Calculated properties

At the hybrid DFT (HSE06) level, Ti3Zn2In (space group Cmmm) shows an E$_{f}$ of -0.3 eV/atom.